DFT results

[HSE06] BaBeAsO₄F [Cc, #9]: theoretical least direct gap = 6.89 eV, theoretical band gap with spin-orbit coupling = 6.67 eV
[HSE06] MnCdBr₄ [R3̄m, #166]: theoretical least direct gap = 3.91 eV